crystal & space group & system & functional & remark & result \\
\hline
trigonal MgCa$_2$S$_3$ & P$\bar{3}$m1, #164 & Li$_{Mg}$ center, 1 of 4 replaced & DD-r2SCANH & doubtful & M$_{tot}$ per cell 0.500 μ_B; largest single-site spin moment (m$_{max}$) 0.037 μ_B \\
Ag2GeS3 & Cmc21 & Re substituting for Ge, 25% Re & DFT-PBEsol & - & M$_{tot}$ per cell 0.926 μ_B; largest single-site spin moment (m$_{max}$) 0.399 μ_B \\
tetragonal Mn$_3$O$_4$ (manganese(II,III) oxide) & I4$_1$/a, #88 & v$_{Mn}^{×}$ center (site 2 of 2), simulation box of 28 atoms & AM05 & - & M$_{tot}$ per cell 5 μ_B; largest single-site spin moment (m$_{max}$) 4.308 μ_B \\
monoclinic CuBa$_2$Si$_2$O$_7$ & - & v$_{Ba}^{×}$ center, simulation box of 24 atoms & optPBE-vdW & - & M$_{tot}$ per cell 0.002 μ_B; largest single-site spin moment (m$_{max}$) 0.000 μ_B \\
rhombohedral HgMgO$_2$ & R$\bar{3}$m, #166 & Cu$_{Mg}$ center, 1 of 13 replaced & r2SCAN+rVV10 & - & M$_{tot}$ per cell 1 μ_B; largest single-site spin moment (m$_{max}$) 0.701 μ_B \\
tetragonal SnCdNa$_2$Te$_4$ & I$\bar{4}$, #82 & Bi$_{Sn}$ center, 1 of 4 replaced & DFT-r2SCAN & - & M$_{tot}$ per cell 1 μ_B; largest single-site spin moment (m$_{max}$) 0.129 μ_B \\
Rb$_2$KInF$_6$ & I4/m & lead dopant on an indium site, 1 in every 4 substituted & r2SCAN+rVV10 & - & M$_{tot}$ per cell 1 μ_B; largest single-site spin moment (m$_{max}$) 0.235 μ_B \\
Si3C & R3 & B substituting for C (site 3 of 3), 1 in 12 & DFT-PBEsol & doubtful & M$_{tot}$ per cell 0.383 μ_B; largest single-site spin moment (m$_{max}$) 0.020 μ_B \\
Al2TaNbO8 & Cm & Si substituting for Al (site 1 of 2), 1 in 8 & DFT-PBEsol & doubtful & M$_{tot}$ per cell 0.332 μ_B; largest single-site spin moment (m$_{max}$) 0.051 μ_B \\
rhombohedral NiPdF$_6$ & R$\bar{3}$, #148 & Pt$_{Ni}$ center, 1 of 4 replaced & r2SCAN+rVV10 & - & M$_{tot}$ per cell 4 μ_B; largest single-site spin moment (m$_{max}$) 1.772 μ_B \\
zinc-blende aluminum nitride & - & Hf$_{Al}$ center, 6.25% Hf-doped & DFT-PBEsol & doubtful & M$_{tot}$ per cell 0.218 μ_B; largest single-site spin moment (m$_{max}$) 0.010 μ_B \\
Ba2V3O9 & P21 & P substituting for O (site 9 of 9), 1 in 18 & DFT-PBEsol & - & M$_{tot}$ per cell 1 μ_B; largest single-site spin moment (m$_{max}$) 0.597 μ_B \\
In2Ga6N7As & P3m1 & neutral In vacancy (site 1 of 2), 48-atom cell & SCAN0 & doubtful: the moment doesn't fit the electron count, so bands are partly filled on this k-mesh & M$_{tot}$ per cell 2 μ_B; largest single-site spin moment (m$_{max}$) 0.535 μ_B \\
rhombohedral SnSrF$_6$ & R$\bar{3}$, #148 & v$_{F}^{×}$ center, simulation box of 32 atoms & DFT-PBEsol & - & M$_{tot}$ per cell 1 μ_B \\
tetragonal CuNiPd & I4mm, #107 & v$_{Cu}^{×}$ center, simulation box of 27 atoms & HSE12s & doubtful & M$_{tot}$ per cell 9.237 μ_B \\
cubic SiO$_2$ (silica) & Im$\bar{3}$m, #229 & Ag$_{Si}$ center, 1 of 8 replaced & DFT-r2SCAN & - & M$_{tot}$ per cell 1 μ_B; largest single-site spin moment (m$_{max}$) 0.372 μ_B \\
rhombohedral CoY$_7$I$_{12}$ & R$\bar{3}$, #148 & v$_{I}^{×}$ center (site 1 of 2), simulation box of 40 atoms & r2SCANh & - & M$_{tot}$ per cell 1 μ_B; largest single-site spin moment (m$_{max}$) 0.352 μ_B \\
chalcopyrite silver aluminum sulfide & - & Y$_{Ag}$ center, 1 of 10 replaced & DFT (LDA) & doubtful: the moment doesn't fit the electron count, so bands are partly filled on this k-mesh & M$_{tot}$ per cell 1.132 μ_B; largest single-site spin moment (m$_{max}$) 0.536 μ_B \\
monoclinic AlGa$_2$P$_3$ & Pm, #6 & v$_{Ga}^{×}$ center (site 4 of 4), simulation box of 24 atoms & DFT-PBEsol & doubtful & M$_{tot}$ per cell 0.404 μ_B; largest single-site spin moment (m$_{max}$) 0.070 μ_B \\
mcbirneyite (copper(II) orthovanadate) & - & Cr$_{Cu}$ center (4-fold site), 1 of 6 replaced & DFT-r2SCAN & doubtful: the moment doesn't fit the electron count, so bands are partly filled on this k-mesh & M$_{tot}$ per cell 8.755 μ_B; largest single-site spin moment (m$_{max}$) 3.072 μ_B \\
monoclinic Tl$_5$F$_3$Br$_2$ & C2/m, #12 & S$_{F}$ center (4-fold site), 1 of 9 replaced & DFT-PBEsol & doubtful & M$_{tot}$ per cell 0.500 μ_B; largest single-site spin moment (m$_{max}$) 0.149 μ_B \\
HP-bismuth oxide & P31c, #159 & Ge$_{Bi}$ center (3-fold site), 1 of 16 replaced & DFT-PBEsol & - & M$_{tot}$ per cell 1 μ_B; largest single-site spin moment (m$_{max}$) 0.133 μ_B \\
β-zinc molybdate & - & Se$_{Zn}$ center, 1 of 4 replaced & DFT-PBEsol & doubtful: the cell isn't fully relaxed & M$_{tot}$ per cell 0.000 μ_B; largest single-site spin moment (m$_{max}$) 0.335 μ_B \\
CsNaC2 & Pbcm & neutral C vacancy (5-fold site), 32-atom cell & DFT (LDA) & doubtful: a label or description may not fit the structure that was computed & M$_{tot}$ per cell 2 μ_B \\
1T-hafnium disulfide & P$\bar{3}$m1, #164 & Cr$_{Hf}$ center, 1 of 9 replaced & rVV10 & doubtful: the moment doesn't fit the electron count, so bands are partly filled on this k-mesh & M$_{tot}$ per cell 2.559 μ_B; largest single-site spin moment (m$_{max}$) 2.606 μ_B \\
AlAs (aluminum arsenide) & - & Sn$_{Al}$ center, 25% Sn-doped & DFT (LDA) & doubtful & M$_{tot}$ per cell 0.000 μ_B; largest single-site spin moment (m$_{max}$) 0.000 μ_B \\
monoclinic V$_2$AgNaO$_4$F$_4$ & P2/c, #13 & Zn$_{Ag}$ center, 1 of 4 replaced & HLE16 & - & M$_{tot}$ per cell 0.999 μ_B; largest single-site spin moment (m$_{max}$) 0.804 μ_B \\
rhombohedral HfSc$_2$MgO$_6$ & R3, #146 & Nb$_{Hf}$ center, 1 of 4 replaced & DFT-PBEsol & - & M$_{tot}$ per cell 0.998 μ_B \\
orthorhombic InNaK$_2$Sb$_2$ & Cmce, #64 & v$_{Sb}^{×}$ center (9-fold site), simulation box of 24 atoms & r2SCAN+D3(BJ) & - & M$_{tot}$ per cell 1 μ_B; largest single-site spin moment (m$_{max}$) 0.101 μ_B \\
trigonal TlAlMo$_2$O$_8$ (thallium aluminum molybdate) & P$\bar{3}$m1, #164 & v$_{Mo}^{×}$ center, simulation box of 36 atoms & PBEsol+SOC & - & M$_{tot}$ per cell 0.004 μ_B; largest single-site spin moment (m$_{max}$) 0.005 μ_B \\
cubic ZnRa$_2$TeO$_6$ & Fm$\bar{3}$m, #225 & Ga$_{Zn}$ center, 1 of 4 replaced & DFT-PBEsol & doubtful & M$_{tot}$ per cell 0.013 μ_B; largest single-site spin moment (m$_{max}$) 0.001 μ_B \\
trigonal Ni$_3$Co$_5$Ru$_2$ & P3m1, #156 & Fe$_{Co}$ center (next to 9 Co and 3 Ru), 20% Fe-doped & DFT-HSE06 & doubtful & M$_{tot}$ per cell 14.33 μ_B \\